Within HSE, Al3As2Se (space group No. 164) is found to have a calculated bandgap energy of 0.00 eV.
Within r2SCAN-L, Nb3Ta5 (space group P4/mmm) (on the lattice of V3Ta5) is found to have a calculated bandgap energy of 0.00 eV.